Calculated properties

Q: What does r²SCAN give for Fe4YP10Se2 (P1, No. 1) (far configuration)?
A: The shortest Se–Se distance is 3.084 Å.